DFT results

The step running along the [0001] direction on the (10-10) facet of Co (No. 194) (unreconstructed, terrace ending in a close pair of planes, one layer high, from the vicinal (4-1-30) surface with terraces 8.6 Å wide, lowest-energy edge termination in PBEsol, whose least coordinated atom is Co with 7 neighbours) was studied in r2SCAN+rVV10 on rescaled PBEsol geometries (remark: this method missed its lab check), where its step energy per repeat unit along the edge equals 494 meV and its step formation energy β per unit length equals 123.3 meV/Å.